Within r2SCAN, cubic Sr₂CaWO₆ is found to have a highest NQR line (O) of 0.239 MHz.
Within r2SCAN, BaPdSn₂Ge (space group I4mm, tetragonal) is found to have a colour CIELAB (L*) of 80, a colour CIELAB (a*) of -3, a colour CIELAB (b*) of 0.00 and a colour CIELAB (C*) of 3.